Calculated properties

Task: estimate the HSE06@PBE result for a neutral S vacancy in In4Se3S (P3m1) (32-atom cell).
Answer: computed widest gap near the Fermi level 0.814 eV and computed gap between filled and empty levels 0.814 eV